{"compound": "alpha-quartz SiO₂", "system": "interstitial iridium atom (Irᵢ), charge +1, spin 1, about C2 symmetry, nucleus: Ir with 2 O at 2.08 Å, part of the defect and with the most spin", "method": "DD-PBE0 on HSE06 geometries", "remark": "transition-metal guests' couplings missed their lab check; the orbital term is left out, and may be large; the isotropic part lacks core polarization", "axial ¹⁹³Ir hyperfine coupling b (A∥ = a + 2b) [MHz]": 4.30}
{"compound": "Si-I", "system": "substitutional iridium dopant (IrSi), charge 0, spin 1/2, about C3v symmetry, nucleus: Ir with 4 Si at 2.31 to 2.34 Å, part of the defect and with the most spin", "method": "hybrid DFT (HSE06)", "remark": "transition-metal guests' couplings missed their lab check; the orbital term is left out, and may be large; the isotropic part lacks core polarization; in a test radical the isotropic part was over 25% off the all-electron value", "axial ¹⁹³Ir hyperfine coupling b (A∥ = a + 2b) [MHz]": 26.8}